Computed values

## ZrTe₂ (P3̄m1), biaxial ε∥ = +3%, (0001) plane
PBE+D3(BJ) results
lowest optical phonon at the zone centre (negative if imaginary): 100.7 cm⁻¹

## Hg₅S₄Se (Immm)
PET-MAD-S 1.6 (machine-learned potential) results
volume: 22 Å³ per atom